First-principles data

Crystal, Case, Functional, Remark, A_iso(²⁹Si) [MHz], ²⁹Si dipolar hyperfine coupling T (A∥ = a_iso + 2T) [MHz]
3C-carborundum, "Mg-for-Si substitution (Mg_{Si}), 3C polytype, charge 0, spin 1, about C3v symmetry, nucleus: Si with 4 C at 1.86 to 1.89 Å, 1.86 Å from the atom with the most spin, mean of 6 alike", HSE06, the isotropic part lacks core polarization, 11.0, -0.59